Simulation summary

With EAM (force field), we obtain for Fe₅Ni₃ [Cmmm, #65] (remark: doubtful: it relaxed to a cell whose proportions differ from the given one's by over 8%) a volume of 11.6 Å³ per atom.

Calculations on Au₈O₃S [P-42m, #111] ((001)-plane biaxial strain: +1.6%, cell clamped out of plane) with HSE06@PBE yield a theoretical band gap of 1.37 eV.

With GGA-PBE, we obtain for Ti6AlSiC4 [P-6m2] (at 4 GPa) a lattice constant a of 3.055 Å, a lattice constant c of 18.03 Å, a density of 4.446 g/cm³, a mean distance to the nearest neighbour of 2.206 Å, a shortest distance from Ti to its first shell of neighbours of 2.067 Å and a longest distance from Ti to its first shell of neighbours of 2.188 Å. As measured, Ti3Si0.5Al0.5C2 (alloy, P63/mmc) at ambient pressure has a density of 4.35 g/cm³ (polycrystal, 298 K).

With SevenNet-l3i5 (machine-learned potential), we obtain for GeMgO₃ [R32, #155] (-1.2% equibiaxial strain in (0001)) an energy relative to the unstrained cell of 3.467 meV/atom and a mean in-plane stress, positive in tension of -4.689 GPa.

With PET-OMat-S (machine-learned potential), we obtain for NbTa [Pm-3m, #221] (under 4 GPa pressure) a bulk modulus of 193 GPa.

Calculations on O₃SnZn [R3c, #161] (uniaxial [0001] strain of +0.75%) with PET-OMAD-S (machine-learned potential) yield a volume of 11.3 Å³ per atom.

Calculations on a sheet of PbCl2 with PET-OMAD-S (machine-learned potential) yield a mean in-plane Young's modulus of the sheet of 14.05 N/m.

Calculations on Hf₂MnNi [P4/mmm, #123] with GGA-PBEsol yield a density of 12.84 g/cm³, a mean distance to the nearest neighbour of 2.693 Å, a lattice constant a of 3.136 Å, a lattice constant c of 6.192 Å and a mean distance from the Mn site to its 8 nearest neighbours of 2.682 Å.